First-principles data

formula & theory & energy referenced to the starting point [eV] \\
\hline
GaN: GaN with 3 F added and 1 Ga removed, in charge state +1, structure e987ab & r²SCAN & -0.52 \\
Si: silicon with 3 B added and 4 Si removed, in charge state −1, structure 7de707 & PBEsol & -0.67 \\
Ru: the Ru(0001) surface with 1 N, 1 O, 1 Ru and 1 H added, structure ed7a19 & PBEsol & -1.54 \\
ZrO2: monoclinic ZrO2 with 2 Cl and 1 F added, and 2 O removed, in charge state +1, structure 07a1d5 & r²SCAN & -2.25 \\
MgO: MgO with 2 B, 1 C and 2 O added, and 2 Mg removed, structure 004ffe & r²SCAN & -0.07 \\
HfO2: the (−111) surface of monoclinic HfO2 with 2 F and 1 H added, structure 91c096 & PBEsol & -1.97 \\
SiC: 4H-SiC with 2 Al, 1 C and 1 N added, and 2 Si removed, in charge state −2, structure 4b0e7c & PBEsol & -0.92 \\
TiN: the TiN(001) surface with 1 N, 1 O and 2 H added, structure 08a0b0 & r²SCAN & -5.71 \\
In2O3: In2O3 with 4 F added and 1 O removed, in charge state −1, structure 7014cb & PBEsol & 0.32 \\
SiO2: α-quartz with 2 N and 1 O added, structure 1d3eb5 & PBEsol & -9.54 \\
WS2: monolayer WS2 with 1 S and 3 H added, structure 55f486 & PBEsol & -2.55 \\
MoS2: monolayer MoS2 with 1 Mo, 1 N and 2 O added, and 2 S removed, structure 6e1492 & PBEsol & 1.91 \\
Al2O3: α-Al2O3 with 1 O and 4 H added, in charge state +2, structure fd9da9 & r²SCAN & -2.27 \\